Simulation summary

PBE0@PBE predicts that Ca2MoWO8 (I-4) has a computed E_g of 6.19 eV.

PBE gives the (1 0 0) facet of orthorhombic Al2CoCu (Pmn2_1, no. 31) (4.1-Å-thick slab) a work function Φ of 4.56 eV.

LDA gives the (0001) facet of D019 Fe3Ge (P6_3/mmc, no. 194) (4.2-Å-thick slab) a density of states N(E) averaged over approximately E_F ± 0.2 eV of 1.251 states/eV per atom, a spin polarisation in the vicinity of the Fermi level of -7.62 % and a largest atomic spin magnetic moment of 2.040 Bohr magnetons.

PBEsol predicts that K6Au2Si3Ge5 (Pm) has a hole effective mass (harmonic mean over directions) of 0.497 m_0 and an E_mix (ref. K3AuGe4 and K3AuSi4, both Pmmn) of 4.861 meV atom⁻¹.

LDA predicts that the (11-20) facet of trigonal C4GeSi3Sn2 (P3m1, no. 156) (3.4-Å-thick slab) has a computed min. direct gap of 0.829 eV.

r2SCAN gives orthorhombic Ag6Au2BiPb6Sb (Amm2, no. 38) (remark: doubtful: the cell and its end members may not have kept one structure) an E_mix (ref. Ag3Pb3AuSb and Ag3Pb3AuBi, both Pmm2) of 0.259 meV atom⁻¹.

PET-OMAD-S (machine-learned potential) predicts that monoclinic CdMg5SSe2Te3 (Cm, no. 8) has a ΔH_f of -0.91 eV atom⁻¹.

PBEsol predicts that the (11-20) surface of Ga4AlP5 (R3m) (3.8 Å film) has a γ_surf of 0.72 J/m2.